DFT results

formula  space group  system  functional  remark  result  observed
FeNi2LiO4  No. 139  -  r²SCAN+U, at 300 K with vibrations  -  atomic volume at 300 K with phonon contributions (r2SCAN+U) 9.11 Å³/atom  -
Ta4NiBeH  I222  -  DFT-r2SCAN  -  frequency of the highest optical mode at q = 0 neglecting LO–TO splitting 1344 cm⁻¹; lowest optical phonon frequency 86 cm⁻¹; in-phase vibration frequency of H and its periodic replicas 1286 cm⁻¹  -
TiCaO3  No. 148  -  DFT-HSE06  -  optical dielectric constant 4.05; lowest zone-centre optical mode frequency 188 cm⁻¹; ω_max(Γ) with LO–TO splitting 782 cm⁻¹; zero-frequency birefringence 1.10; lowest polar phonon frequency 225 cm⁻¹  TiCaO3 (Pnma): electronic permittivity 6 (300 K)
CaBe2Ge2-type Pd2SrSb2  -  -  r²SCAN, for the best-conducting or the mean polarisation  -  lowest plasmon excitation energy (polarization-averaged or polarized along the best-conducting direction) 13.43 eV  -
TiTeS  No. 156  -  vdW-DF3-opt2  -  ΔE vs. competing phases 32 meV/atom; DOS at EF 0.45 per eV per atom  -
V7Pt  Pm-3  -  DFT-r2SCAN  -  transport spin polarization (negative if minority spins dominate) 0.0 %  -
RuMg2Ge  No. 194  -  DFT-r2SCAN  -  theoretical density 5.29 g/cm^3; ΔE vs. competing phases 46 meV/atom; cohesive energy 3.66 eV/atom; DOS at EF 0.53 per eV per atom  -
Li5Sb4  No. 12  -  r²SCAN+rVV10  -  volume 22 Å³/atom  -
IrHfSi  No. 189  -  DFT-PBEsol  -  theoretical density 14.29 g/cm^3; DOS at EF 0.48 per eV per atom  -
Pb2NaSbS4  No. 5  -  DFT-HSE06  -  computed minimum direct band gap 0.73 eV  -
RbSbCl6  No. 148  element: Rb  PBEsol, harmonic  -  lowest optical phonon frequency at Γ (PBEsol, negative if imaginary) 30 cm⁻¹; PBEsol maximum zone-center phonon frequency without the nonanalytic term 320 cm⁻¹; lowest cell-doubling zone-boundary phonon frequency from PBEsol (imaginary frequencies given as negative) 11 cm⁻¹; most negative imaginary-mode wavenumber calculated with the PBEsol functional (0 if none) 0 cm⁻¹; ω_max (PBEsol phonons) 344 cm⁻¹; centroid of the PBEsol phonon density of states 146 cm⁻¹  -
BiThO6I  No. 29  -  r²SCAN+D4  without LO-TO splitting  ω_max(Γ) 780 cm⁻¹  -
Ruddlesden-Popper Ti2Ca3O7  -  -  DFT-r2SCAN  -  theoretical density 3.81 g/cm^3; ΔE vs. competing phases 11 meV/atom; cohesive energy 6.36 eV/atom  density 3.75 g/cm³ (annealed at 1200 C)
Na6H2TeS  No. 123  -  r²SCAN+rVV10  -  net magnetization 0.0 μ_B/atom  -
PtTeSe  No. 156  -  phonons alone in r²SCAN, at 300 K  -  r2SCAN electron mean free path at 300 K 9.5 nm  -
HAsO2  No. 29  -  the Bethe-Salpeter equation (on r²SCAN's bands)  -  total oscillator strength of the first bright excitonic transition 3.48 per nm³; exciton singlet–triplet splitting 682.8 meV; oscillator strength of the first bright exciton along its strongest polarization direction 10.4 per nm³; Eb^BSE (lowest singlet exciton) 0.945 eV; energy offset ΔE of the lowest optically bright exciton from the lowest singlet state 0.000 meV; offset above S1 of the lowest singlet exciton that is not optically dark 0.000 meV  -
CsInF2  C2/c  -  DFT-r2SCAN  -  volume 25 Å³/atom  -
SnBa3O3Te  No. 186  -  DFT-r2SCAN  -  E_f -2.3 eV/atom  -
TiCr3N4  No. 221  -  DFT-r2SCAN  -  E_f -1.1 eV/atom  -
KNaSn2I6  R3  -  DFT-r2SCAN  -  E_f -0.9 eV/atom  -
Rh2LuGe2  No. 139  -  DFT-r2SCAN  -  theoretical density 10.28 g/cm^3; ΔE vs. competing phases 25 meV/atom; cohesive energy 5.47 eV/atom; DOS at EF 0.45 per eV per atom  -
Al4Ca  No. 139  -  DFT-r2SCAN  -  solar absorptance αs (flat surface) 38 %; negative of the ratio of the real to the imaginary part of the permittivity at 300 nm 1.47; reflectivity at 300 nm 73 %; visible light transmittance of a film 10 nm thick 12 %; ΔR between polarizations at 300 nm 5 points; second-highest principal plasma energy divided by the highest 1  -
Ga2ZnLi3  No. 141  -  r²SCAN, from the optical spectrum  -  free-carrier plasma energy 5.70 eV  -
Pd2Li4HF  No. 164  -  DFT-r2SCAN  -  computed VBM–CBM gap 0.0 eV  -
Li5Pb6  Immm  -  r²SCAN+rVV10  -  E_f -0.3 eV/atom  -
LaPbLiCl6  No. 143  -  DFT-r2SCAN  -  optical dielectric constant 4.03  -
CuYS2  No. 14  -  DD-r²SCANH with spin-orbit coupling  -  excess of the smallest direct bandgap over the fundamental bandgap at the DD-r2SCANH level 0.00 eV  -
In2LiNa  No. 123  -  r²SCAN+rVV10, from the optical spectrum  -  free-carrier plasma energy 7.94 eV  -
Zr3Ru  P4/mmm  -  r²SCAN, from the Fermi surface  -  ⟨ωp⟩ 4.77 eV  -
HfAs  No. 225  -  DFT-r2SCAN  -  E_f -1.1 eV/atom  -
GaSrSiH  No. 164  -  DFT-HSE06  -  computed VBM–CBM gap 0.7 eV  -
CsTaO3  R3m  -  DFT-r2SCAN  without LO-TO splitting  ω_max(Γ) 605 cm⁻¹  -